Computed values

At the PBEsol ΔSCF on r2SCAN+rVV10 geometries level, an O atom (bonded to C, and to 2 W of the surface; one of 2 alike) of intact adsorbed CoCp(CO)2 on bare W(110) (coverage 0.88 per nm²) (remark: not checked against measurements; at best metastable, as a reacted form is lower) shows a ΔE_B(O 1s) + Φ(adsorbate-free surface), relative to gaseous (C5H5)Co(CO)2, O bonded to C of -2.66 eV. At the r2SCAN meta-GGA level, the nearest metal to an H on metal at an O vacancy holding one H (charge +1) in Ga-Zn-O in the amorphous phase (Ga:Zn at. ratio 1:1) (remark: such values missed their lab check; a learned potential made the glass; some sites include a lasting rearrangement of the glass) shows a magnitude of the ⁶⁷Zn quadrupole coupling constant C_Q, averaged over 10 sites where the metal is Zn of 21.8 MHz, a minimum magnitude of the ⁶⁷Zn quadrupolar coupling constant C_Q over 10 sites where that atom is Zn of 8.1 MHz, a largest absolute ⁶⁷Zn quadrupole coupling constant C_Q among 10 sites occupied by Zn of 50.3 MHz and a ⁶⁷Zn NQCC (C_Q) magnitude scatter (1σ, N = 10 Zn sites) of 11.3 MHz. According to rev-vdW-DF2, the band of the antisymmetric deformation of CH3 bonded to N (12 modes per cell) at the reacting site after the step O-H* + HfCp(NMe2)3 → O-Hf(NMe2)3* + CpH on α-cristobalite SiO2(101) with a single-silanol density of 4.9 nm⁻² (simulation cell of 1.6 nm²) (remark: such values missed their lab check in r2SCAN+rVV10; the product may have lower forms) has a mean harmonic wavenumber weighted by IR intensity of 1435 cm-1. According to harmonic transition-state theory on rev-vdW-DF2, the reaction Ni(CH2CHCH2)(Cp)* → Ni(CH2CHCH)(Cp)* + H* on Ni-terminated δ-Ni2Si(100) (axes b < a < c) precovered with 3.8 Cl per nm² (A = 1.05 nm²) (remark: this method missed its lab check on clean surfaces' barriers; the barrier may be too high, as the path starts above the reactants' lowest state; the layer rearranges into a higher form than its reference, and a lower one may exist; may be too fast, as any rise to the separated fragments isn't counted) has a log10 of the reactive sticking coefficient at 300 °C, neglecting site blocking by the layer of 0.0. According to r2SCAN meta-GGA, beta-Ga2O3 (C2/m) containing 1.6×10²¹ phosphorus atoms per cubic centimeter in place of 4.17% of its gallium atoms (periodically repeated neutral dopants, site with 4 O neighbors and point symmetry m, r2SCAN lattice constants of the pristine host, no SOC) (remark: not checked against measurements; another form is close in energy, and other methods may prefer it; one dopant per cell can't show mixed charge states) has a number of mobile carriers per dopant in the bands of the host of 0.00. At the CCSD(T)//ωB97X-D3(BJ) level, the gas-phase dissociative ionization e⁻ + Ge(NHMe)(NEtMe) → Ge(NHMe)⁺ + NEtMe + 2 e⁻ (remark: not checked against measurements) shows a minimum energy thermochemically required for the reaction at 0 K of 9.77 eV. According to rev-vdW-DF2, Ir(C2H4)2Cp adsorbed on Ir(211) precovered with 1.6 (Cp) per nm² (A = 1.82 nm²) has a net Bader charge of the adsorbate of -0.39 e, a ΔΦ_ads of -0.25 eV and an ω_max of the adsorbate (harmonic) of 3142 cm-1. At the HSE06 ΔSCF on r2SCAN+rVV10 geometries level, a C atom (bonded to H, O and 2 C) of intact adsorbed AlMe2(OiPr) on dimerized Si(100) (2×1) fully covered by NH2/H pairs, one per dimer, with the NH2 groups in line along one side of the row (0.85 nm⁻² coverage) (remark: its lab check passed, but had no case like this) shows an E_B(C 1s) (adsorbate-free surface E_vac = 0, calibrated to one experimental line) of 290.11 eV. At the HSE06 hybrid DFT level, the point defect Br_Sb in gallium antimonide-I (remark: a further charge may be stable) shows a highest stable defect charge state of 2 e and a lowest stable charge state of 0.00 e. According to HSE06 on r2SCAN geometries, a Ga atom (with a share of the trapped electrons; neighbours O at 1.84, 1.95 and 2.07 Å; nearest metal Ga at 2.64 Å; 1.54 Å from the defect) at an O vacancy (charge 0; the missing O was bonded to 3 Ga; nearest metals Ga at 1.4 Å, Ga at 1.5 Å, Ga at 2.8 Å, Ga at 3.4 Å and Ga at 3.6 Å) in Ga-Zn-O in the amorphous phase (Ga:Zn at. ratio 2:1) (remark: such values missed their lab check; a learned potential made the glass; includes a lasting rearrangement of the glass; the sign means little, as η is near 1) has a ⁷¹Ga C_Q of 24.5 MHz and an electric-field-gradient (EFG) asymmetry η of 0.96. At the RPBE//rev-vdW-DF2 level, MoBr4 adsorbed on the Mo(110) surface precovered with 10.7 × 10^14 H atoms/cm² (A = 1.12 nm²) (remark: the same calculation in rev-vdW-DF2 missed its lab check on clean surfaces; it may split as it lands; an adsorbed state may be short-lived) shows an E_ads − E_ads(clean surface), positive if weaker of 1.35 eV. At the binary-encounter-Bethe (BEB) theory on G0W0 levels//ωB97X-D3(BJ) level, gaseous Mg(OH)(OEt) (name: ethoxo(hydroxo)magnesium) (remark: not checked against measurements) shows a total ionization cross section at an incident electron energy of 10 eV of 0.0354 Å², a total ionization cross section at an incident electron energy of 12 eV of 0.581 Å², a total ionization cross section at an incident electron energy of 15 eV of 1.91 Å², a total ionization cross section at an incident electron energy of 20 eV of 4.65 Å², a total ionization cross section at an incident electron energy of 30 eV of 8.55 Å² and a total ionization cross section at an incident electron energy of 50 eV of 11.9 Å². At the binary-encounter-Bethe (BEB) theory on G0W0 levels//ωB97X-D3(BJ) level, gaseous InCl3 (name: indium trichloride) (remark: this method missed its lab check) shows a total electron-impact ionization cross section at the peak of 13.6 Å². According to PBEsol ΔSCF on r2SCAN geometries, N on O's site next to a vacancy of O in ZrSiO4 in I41/amd (charge -1, atom: N with 1 Si at 1.67 Å and 2 Zr at 2.04 to 2.12 Å, part of the defect) (remark: such values missed their lab check) has a N 1s core-level binding energy shift relative to substitutional N on the O site in charge state -1 of 0.20 eV. At the optB88-vdW//rev-vdW-DF2 level, the reaction H2* + I* → HI* + H* on Si-terminated ZrSi2(021) (axes c < a < b) (remark: the same calculation in rev-vdW-DF2 missed its lab check) shows an activation energy relative to the separately adsorbed reactants of 1.42 eV. According to r2SCAN+rVV10, a shorted capacitor of wurtzite Al0.67Sc0.33N (0001) on Pt(111) and under Nb-ended NbN(111) (8 cation planes thick, ordered alloy with zigzag chains of the rarer cation, fcc Pt and rock-salt NbN strained to fit the film, abrupt single-domain model, polarized away from the top interface, planes counted from the interface that the polarization points away from) (remark: not checked against measurements; the top electrode is strained by up to 5.0%) has a local density of states at the Fermi energy in cation plane 7 of 0.0091 per eV per cation and a local density of states at the Fermi energy in cation plane 8 of 0.018 per eV per cation. According to r2SCAN meta-GGA, Y on Ca's site next to a vacancy of F in CaF2 in Fm-3m (in its lowest form at each charge) (remark: not checked against measurements) has an acceptor level (-/0) above E_v of 7.92 eV, a pressure derivative of the (0/-1) level position above the valence-band maximum of 36 meV/GPa and a pressure coefficient of E_C − ε(0/-1) of 31 meV/GPa. At the r2SCAN meta-GGA level, a Zn atom (bonded to 4 O; 3.84 Å from the defect) at interstitial H (charge -1; as a hydroxyl; nearest metals Ga at 2.4 Å, Zn at 2.6 Å, In at 3.0 Å, Ga at 3.1 Å and Ga at 3.5 Å) in amorphous In-Ga-Zn-O (In:Ga:Zn = 1:2:1) (remark: such values missed their lab check; a learned potential made the glass; it may ionize in a larger cell; metals trap two of the electrons, and in HSE06 such forms are almost never as stable as charge +1) shows an electric quadrupole interaction constant C_Q(⁶⁷Zn) of -10.6 MHz and an electric-field-gradient (EFG) asymmetry η of 0.74. At the r2SCAN meta-GGA level, interstitial I in Ni2Al3 in P-3m1 (another low site, I next to 6 Al and 4 Ni, host Al/Ni displaced off the lattice sites, 0.71 Å from the nearest ideal Al site) shows a q_Bader(I) of -0.72 e and a Bader atomic volume of iodine of 27.3 Å3. According to PBEsol + non-self-consistent spin-orbit coupling on rescaled r2SCAN geometries, a free-standing [2-1-10] NW (diameter 0.97 nm) of rhenium in P63/mmc (14-atom repeat unit) has an electronic density of states at the Fermi energy, N(E_F) of 0.816 states/(eV atom). At the GGA-PBEsol level, polar orthorhombic (Pca21) HfO2 with Sc on 12.5% of the cation sites and W on 6.25% of the cation sites (stress-free, one quasi-random Hf26Sc4W2O64 cell) (remark: not checked against measurements) shows a bulk modulus K (VRH) of 194 GPa and a G_H of 104 GPa. At the r2SCAN+rVV10 level, NF3 adsorbed on fluorinated anatase TiO2(101), with 5.2 terminal F and 5.2 bridging F per nm² (coverage 0.86 per nm², intact) shows a net Bader charge of the adsorbate of 0.00 e and an adsorption-induced vacuum level shift of 0.03 eV. At the r2SCAN meta-GGA level, HfO2 (polar orthorhombic, No. 29) doped with La and Nb on 6.25% and 6.25% of the cation sites respectively (ε = -2% (biaxial), (001) film, Hf28La2Nb2O64 SQS supercell, uniform P reversal along the tetragonal-mediated path) (remark: the same calculation in r2SCAN+rVV10 missed its lab check; real films switch at far lower fields) shows an intrinsic coercive field from max. dE/dP along the path, forward switching of 13.7 MV/cm and an intrinsic coercive field from the maximum slope of the switching path, backward of 14.3 MV/cm. According to RPBE//rev-vdW-DF2, CH3C(N)NC(ads) → CH2C(N)NC(ads) + H(ads) on RuAl(110) with mixed Al/Ru termination (remark: not checked against measurements) has a Δ_rE for separately adsorbed species of 0.42 eV.